First-principles data

We ran r²SCAN on r²SCAN+rVV10 geometries on a free-standing (211) film of 5 cation layers cut from antipolar orthorhombic (Pbca) Hf0.5Zr0.5O2 (indexed on a 10.0 × 5.2 × 5.1 Å cell, Hf and Zr in alternate planes, at -3% biaxial strain, bare) (remark: not checked against measurements) and found that its surface energy (mean of both faces, relative to the equally strained crystal) is 1.1 J/m2, its energy relative to the bulk monoclinic (P21/c) phase without strain is 436.7 meV per cation, its energy of the equally strained crystal that it was cut from relative to the bulk monoclinic (P21/c) phase without strain is 139.4 meV per cation and its magnitude of the difference between its faces' vacuum levels is 0.67 eV.
We ran RPBE on rescaled PBEsol geometries on Co (10-12) [P6<sub>3</sub>/mmc, No. 194] (vicinal, unreconstructed, terrace plane: (10-11), terrace termination: short d<sub>12</sub>, edge termination: lowest PBEsol energy, min. CN: 7 (Co)) (remark: not checked against measurements) and found that its surface energy is 2.2 J/m2. When Co (Fm-3m) is measured, the mean surface energy is 2.282 J/m² (high temperature, near melting point).
When a substrate-free HfO<sub>2</sub> film 2 cation layers thick, cut parallel to the (111) plane of the non-polar Pbcn crystal (indexed with a = 4.9 Å, b = 5.7 Å, c = 5.2 Å, no adsorbates) is calculated with LDA on r²SCAN+rVV10 geometries (remark: not checked against measurements; it may have no barrier to the lower form; only metastable), the surface energy (mean of both faces) is 1.6 J/m2, the energy relative to the bulk monoclinic (P21/c) phase is 1348.4 meV per cation and the magnitude of the difference between its faces' vacuum levels is 0.00 eV.